Calculated properties

amorphous Ga-Zn oxide (Ga:Zn = 1:5), Zn atom (bonded to 4 O; 3.30 Å from the defect) (the lower in coupling of 2 such) at an O vacancy holding one H (charge -1; as H on metal; the missing O was bonded to 1 Ga and 3 Zn; nearest metals Ga at 1.6 Å, Zn at 1.7 Å, Zn at 2.1 Å, Zn at 2.2 Å and Zn at 3.0 Å) | HSE06 on r2SCAN geometries (remark: such values missed their lab check; a learned potential made the glass; it may ionize in a larger cell; metals trap two of the electrons, and in HSE06 such forms are almost never as stable as charge +1) | quadrupole coupling C_Q of ⁶⁷Zn -19.0 MHz